We ran r2SCAN+D3(BJ) on HfZr2S2Te4 (No. 8) and found that its shortest Zr–neighbor distance in the first coordination shell is 2.540 angstrom and its maximum distance from Zr to its first-shell neighbors is 2.914 angstrom.